formula; system; theory; remark; result
low-cristobalite SiO₂ (101) facet carrying trimethylsilyloxy groups at 2.4/nm² and OH at 2.4/nm²; "surface Si atom (bonded to O and 2 C, and to C of the adsorbate; 1.3 Å below the adsorbate-free surface's top heavy atom) beside reacted NiCp2 (turned into C11H13Ni (with CH3 from the slab, on Si)), θ = 0.61 nm⁻²"; PBEsol ΔSCF on r2SCAN+rVV10 geometries; "its lab check passed, but had no case like this; one of several forms of this termination; other products may be lower"; "Si 2p3/2 core-level binding energy (CLBE, from the surface's pre-adsorption vacuum level, aligned to one measured peak) 105.30 eV; XPS chemical shift of Si 2p3/2 from the substrate component -2.28 eV"
Si(111), with one H on each top Si atom; "surface Si atom (bonded to 3 Si, and to Br of the adsorbate; 0.1 Å below the adsorbate-free surface's top heavy atom) beside reacted Br2 (split into 2 × Br (on Si)), coverage 0.87 per nm²"; r2SCAN ΔSCF on r2SCAN+rVV10 geometries; "its lab check passed, but had no case like this; other products may be lower"; "Si 2p3/2 core-level binding energy (CLBE, from the surface's pre-adsorption vacuum level, aligned to one measured peak) 104.73 eV; XPS chemical shift of Si 2p3/2 from the substrate component 0.74 eV; initial-state Si 2p3/2 chemical shift referenced to the substrate signal 0.56 eV; final-state relaxation term in BE(Si 2p3/2) − BE(substrate Si 2p3/2) 0.18 eV"
pristine C54 TiSi₂(001); "surface Si atom (bonded to 2 Si and 3 Ti, and to C of the adsorbate; level with the adsorbate-free surface's top heavy atom) beside intact adsorbed COS, θ = 0.64 nm⁻²"; r2SCAN ΔSCF on r2SCAN+rVV10 geometries; "its lab check passed, but had no case like this; the thin slab distorts; the surface is metastable, as it has a lower form; partly dissociated, with a bond stretched by over 18%"; "Si 2p3/2 binding energy (referenced to the Fermi level, calibrated to one measured line) 99.39 eV; XPS chemical shift of Si 2p3/2 from the substrate component 0.42 eV; initial-state Si 2p3/2 chemical shift referenced to the substrate signal 0.41 eV; final-state relaxation term in BE(Si 2p3/2) − BE(substrate Si 2p3/2) 0.01 eV"
bare β-Si₃N₄ (0001) surface; "Si atom (in C8H19N2Si; bonded to H and 2 N, and to N of the surface) of reacted SiH2(NHtBu)2 (split into C8H19N2Si (on N and Si), H (on Si) and 2 × H (on N)), θ = 0.67 nm⁻²"; HSE06 ΔSCF on r2SCAN+rVV10 geometries; "its lab check passed, but had no case like this; the surface is metastable, as it has a lower form; other products may be lower"; "Si 2p3/2 core-level binding energy (CLBE, from the surface's pre-adsorption vacuum level, aligned to one measured peak) 107.19 eV; XPS chemical shift of Si 2p3/2 from the substrate component 0.38 eV"
uncovered (100) face of Si₀.₅Ge₀.₅, reconstructed into asymmetric dimers with primitive (2×2) periodicity; "surface Si atom (bonded to Si and 2 Ge, and to As of the adsorbate; 0.4 Å below the adsorbate-free surface's top heavy atom) beside reacted AsH3 (split into AsH2 (on Si) and H (on Si)), θ = 0.82 nm⁻²"; PBEsol ΔSCF on r2SCAN+rVV10 geometries; "its lab check passed, but had no case like this; one random arrangement of the alloy; other products may be lower"; "Si 2p3/2 core-level binding energy (CLBE, from the surface's pre-adsorption vacuum level, aligned to one measured peak) 104.20 eV; XPS chemical shift of Si 2p3/2 from the substrate component -0.09 eV"
clean NiSi(010) slab (Miller indices referred to the Pnma cell with b shortest); "surface Si atom (bonded to 4 Ni and Si, and to Ti of the adsorbate; 0.2 Å above the adsorbate-free surface's top heavy atom) beside intact adsorbed Ti(OiPr)4, θ = 0.44 nm⁻²"; PBEsol ΔSCF on r2SCAN+rVV10 geometries; "its lab check passed, but had no case like this; the thin slab distorts; the surface is metastable, as it has a lower form; partly dissociated, with a bond stretched by over 18%"; "Si 2p3/2 binding energy (referenced to the Fermi level, calibrated to one measured line) 98.99 eV; XPS chemical shift of Si 2p3/2 from the substrate component -0.78 eV"